formula & case & theory & remark & activation energy [eV] & activation barrier for the reverse reaction, starting from the adsorbed products [eV] & maximum rise in energy from any state to a later one on the full reaction and desorption profile [eV] \\
\hline
α-cristobalite SiO2(101) with 4.9 single silanols per nm² & reaction O-Hf(OiPr)3* → O-HfH(OiPr)2* + Me2C=O (β-hydride elimination; following O-H* + Hf(OiPr)4 → O-Hf(OiPr)3* + iPrOH; the grafted Hf is bonded to one O and one OH of the surface), 1.63 nm² cell & RPBE//r2SCAN+rVV10 & not checked against measurements & 1.81 & 0.10 & 1.86 \\